Compound  System  Functional  Remark  Average bond length for the stretching mode [angstrom]
α-cristobalite SiO$_2$(101) with a single-silanol density of 4.9 nm⁻²  band of the O-H stretch of OH bonded to Hf (the 3rd highest in wavenumber of 3 such; one mode per cell) at the reacting site after the step O-HfCl(OH)2* + H2O → O-Hf(OH)3* + HCl (earlier: HfCl4 binds at O-H and loses Cl as HCl, then H2O replaces the grafted group's Cl with OH, releasing HCl (twice)), cell area 1.6 nm²  GGA-PBEsol  the product may have lower forms  0.973